Calculations on RbLiGeF6 (P312) with PET-MAD-S 1.6 (machine-learned potential) (remark: without LO-TO splitting) yield a highest phonon wavenumber at q = 0 (without LO–TO splitting) of 605 cm^-1. With GFN1-xTB (tight binding), we obtain for Cu2BeBr4 (I-42m) (remark: without LO-TO splitting) a highest phonon wavenumber at q = 0 (without LO–TO splitting) of 520 cm^-1. Calculations on BaLiOH (P4/nmm) with r2SCAN meta-GGA (remark: without LO-TO splitting) yield a highest phonon wavenumber at q = 0 (without LO–TO splitting) of 925 cm^-1. With r2SCAN+D3(BJ), we obtain for In2TeSe (Cm) (remark: doubtful: it relaxed to a cell whose proportions differ from the given one's by over 8%; without LO-TO splitting) a highest phonon wavenumber at q = 0 (without LO–TO splitting) of 208 cm^-1. Calculations on CuPtAg (P4/nmm) (lattice fixed to that of CoPtCu) with HSE06 hybrid DFT (remark: without LO-TO splitting) yield a highest phonon wavenumber at q = 0 (without LO–TO splitting) of 289 cm^-1. With r2SCAN meta-GGA, we obtain for Pd8TeS (P-4) ((001) biaxial strain, ε = -2.4%) (remark: without LO-TO splitting) a highest phonon wavenumber at q = 0 (without LO–TO splitting) of 275 cm^-1. Calculations on AuNiTi2 (P4mm) ((100) plane strained biaxially by +2.4%, remaining dimensions unchanged) with MACE-MPA-0 (machine-learned potential) (remark: without LO-TO splitting) yield a highest phonon wavenumber at q = 0 (without LO–TO splitting) of 262 cm^-1. Calculations on Pd2YMg2 (I4/mmm) (lattice fixed to that of Mg2YNi2) with DFT (PBEsol) (remark: without LO-TO splitting) yield a highest phonon wavenumber at q = 0 (without LO–TO splitting) of 380 cm^-1. Calculations on InAuAt4 (I-4) (lattice fixed to that of AgInAt4) with PET-MAD-S 1.6 (machine-learned potential) (remark: without LO-TO splitting) yield a highest phonon wavenumber at q = 0 (without LO–TO splitting) of 157 cm^-1. With r2SCAN+D4, we obtain for In2Al4P3As3 (P3m1) (remark: without LO-TO splitting) a highest phonon wavenumber at q = 0 (without LO–TO splitting) of 462 cm^-1. With r2SCAN meta-GGA, we obtain for MgSnSe2 (R-3m) (at 2 GPa) (remark: without LO-TO splitting) a highest phonon wavenumber at q = 0 (without LO–TO splitting) of 300 cm^-1. With PET-OMAD-S (machine-learned potential), we obtain for Ga2CuAgTi2 (P-6m2) (at a pressure of 12 GPa) (remark: without LO-TO splitting) a highest phonon wavenumber at q = 0 (without LO–TO splitting) of 302 cm^-1.